- Pb5Tc2O12 (Cmcm): r2SCAN net moment 0.00 μB per atom